Computed values

We ran r2SCAN on the scandium iron silicide Sc$_3$Fe$_2$Si$_4$ in C2/m and found that its mean Bader basin volume (Sc) is 10.9 Å³, its mean Bader basin volume (Fe) is 14.8 Å³ and its mean Bader basin volume (Si) is 19.8 Å³.

We ran r2SCAN+rVV10 on C$_{30}$H$_{24}$CuN$_6$O$_{10}$S$_2$ in P$\bar{1}$ and found that its volume is 10 Å³ per atom.

We ran r2SCAN on the zirconium palladium silicide Zr$_2$PdSi$_2$ in C2/m (remark: metallic, and in good metals electrons carry most of the heat) and found that its bulk over shear modulus is 1.84, its longitudinal sound speed is 6.43 km/s, its transverse sound speed is 3.61 km/s, its mean sound speed is 4.02 km/s, its Debye temperature is 465 K and its minimum lattice thermal conductivity is 1.1 W/(m K).

When Mg3Ir2Si in Fd-3m is calculated with r2SCAN, the states at Fermi level with spin-orbit coupling is 0.24 per eV per atom and the cohesive energy with spin-orbit coupling is 4.33 eV/atom.